transition-state theory on r²SCAN+rVV10 run on a-SiO2 with an OH site density of 4.1 sites/nm², reaction OH* + PhCOOH → C7H5O2* + H2O (PhCOOH = benzoic acid), 1.45 nm² cell, gas at 10 Pa (remark: this method missed its lab check on sticking probabilities; an unconfirmed saddle; one patch of a glass that a learned potential made; the slab has a lower form; with estimated vibrations) finished: common logarithm of the net per-site reaction rate in s⁻¹ at 150 °C, competition from other reactions ignored = 0.2, common logarithm of the net per-site reaction rate in s⁻¹ at 250 °C, competition from other reactions ignored = 1.1, common logarithm of the net per-site reaction rate in s⁻¹ at 350 °C, competition from other reactions ignored = 0.8, common logarithm of the net per-site reaction rate in s⁻¹ at 450 °C, competition from other reactions ignored = 0.7